Ca2SCl2 (space group P-3m1) by optB88-vdW => lowest optical-branch frequency at the BZ center (negative for an imaginary mode) 93.27 cm⁻¹
2H-YCuO₂ (space group P6₃/mmc, no. 194), -1% equibiaxial strain in (0001) by r2SCAN => ΔE vs. the undeformed cell 1.938 meV atom⁻¹, mean biaxial stress (tension positive) -2.054 GPa
Mg₃Cd₄S₅Se₂ (space group R3m, no. 160), lattice parameters set to Mg₃Zn₄S₅Se₂ values by r2SCAN => average distance from each atom to its closest neighbor 2.391 angstrom, Cd-site bond length averaged over the 4 nearest neighbours 2.437 angstrom
AgGaAl₅ (space group P4/mmm, no. 123) by r2SCAN => length of lattice vector a 3.957 angstrom, length of lattice vector c 7.829 angstrom, ρ_calc 4.233 g/cm³, average distance from each atom to its closest neighbor 2.729 angstrom
NiPtF₆ (space group R3̄, no. 148), biaxially strained by +1.5% in the (101̄0) plane, cell otherwise fixed by HSE06 => average distance from each atom to its closest neighbor 1.945 angstrom, distance from platinum to the closest atom in its first coordination shell 1.935 angstrom, longest Pt–neighbour distance in the first coordination sphere 1.937 angstrom
KHI₂ (space group I4/mcm, no. 140) by PBEsol (remark: without LO-TO splitting) => maximum zone-center phonon frequency (no LO-TO splitting) 896 cm⁻¹
TaFeAuAl (space group F4̄3m, no. 216) by PET-OMat-S (machine-learned potential) (remark: not the ground state; without LO-TO splitting) => maximum zone-center phonon frequency (no LO-TO splitting) 240 cm⁻¹
lithium hexafluorosilicate (space group P3̄1m, no. 162), lattice parameters set to Li₂TiF₆ values by PBEsol (remark: without LO-TO splitting) => maximum zone-center phonon frequency (no LO-TO splitting) 664 cm⁻¹
In₈NP₇ (space group P4̄m2, no. 115) by PET-OMat-S (machine-learned potential) => bulk modulus B_0 62 GPa
CsLi₂F₃ (space group Immm, no. 71) by r2SCAN => volume 13.4 Å^3/atom
Ni₆Ga₄AlSi (space group I4/mmm, no. 139) by vdW-DF2 (remark: doubtful: it includes the strain energy of another functional's geometry) => heat of formation -0.08 eV/atom
SrCaAg2 (space group P4/mmm) by r2SCAN => volume 27.3 Å^3/atom